Calculated properties

At the CCSD(T)//ωB97X-D3(BJ) level, the ionizing electron–Te(SiH3) collision yielding SiH3⁺ + Te + 2e in the gas phase (remark: not checked against measurements) shows an Eth (thermochemical, 0 K) of 10.66 eV.
At the ωB97M-V//ωB97X-D3(BJ) level, the gas-phase dissociative electron attachment e⁻ + AlH2(OiPr) → AlH(OiPr)⁻ + H (remark: not checked against measurements) shows an Eth (thermochemical, 0 K) of 2.40 eV.
According to B2GP-PLYP-D3(BJ)//ωB97X-D3(BJ), the gas-phase dissociative electron attachment e⁻ + AlEtCl2 → AlCl2 + C2H5⁻ (remark: not checked against measurements) has an Eth (thermochemical, 0 K) of 3.61 eV.
At the CCSD(T)//ωB97X-D3(BJ) level, the gas-phase dissociative ionization e⁻ + CF3COMe → CF3CO + CH3⁺ + 2 e⁻ (parent molecule: 1,1,1-trifluoroacetone) shows an Eth (thermochemical, 0 K) of 13.60 eV.
At the r2SCAN-D4//ωB97X-D3(BJ) level, the gas-phase dissociative electron attachment e⁻ + GeEt2 → GeEt + C2H5⁻ (remark: not checked against measurements) shows an Eth (thermochemical, 0 K) of 2.77 eV.
According to ωB97M-V//ωB97X-D3(BJ), the gas-phase dissociative ionization e⁻ + AsO2H → As(O)H + O⁺ + 2 e⁻ (remark: not checked against measurements) has an Eth (thermochemical, 0 K) of 17.24 eV.
According to r2SCAN-D4//ωB97X-D3(BJ), the gas-phase dissociative electron attachment e⁻ + BH2(OMe) → BH2⁻ + OCH3 (remark: not checked against measurements; a ground state's spin is unsure) has an Eth (thermochemical, 0 K) of 5.19 eV.
At the B2GP-PLYP-D3(BJ)//ωB97X-D3(BJ) level, the gas-phase dissociative electron attachment e⁻ + BHEt → BH⁻ + C2H5 (remark: not checked against measurements) shows an Eth (thermochemical, 0 K) of 3.35 eV.